Calculated properties

Ge7 Si2 Sn3 in Cm by PET-OMat-S (machine-learned potential) → formation energy from the elements 0.08 eV atom⁻¹
Cr7 Ge1 in Pm-3 by r²SCAN+rVV10 → formation energy from the elements 0.23 eV atom⁻¹
Ag1 Al1 Cd2 Se4 in I-42m by PET-MAD-S 1.6+D3(BJ) (machine-learned potential) → formation energy from the elements -0.73 eV atom⁻¹
Ni7CoIn4 in P-6m2 by MACE-MPA-0 (machine-learned potential) → formation energy from the elements 0.03 eV atom⁻¹
UZr2O6 in C2/m by OFR2 (remark: doubtful: it includes the strain energy of another functional's geometry) → formation energy from the elements -3.42 eV atom⁻¹
anti-Ruddlesden–Popper Ca4Bi2O by PBEsol → formation energy from the elements -1.58 eV atom⁻¹
CaLaY2Te4 in P2/m by HSE06 (remark: doubtful: it includes the strain energy of another functional's geometry) → formation energy from the elements -1.66 eV atom⁻¹
K2AgAuS2 in Ama2 by PET-OMat-S (machine-learned potential) → formation energy from the elements -0.65 eV atom⁻¹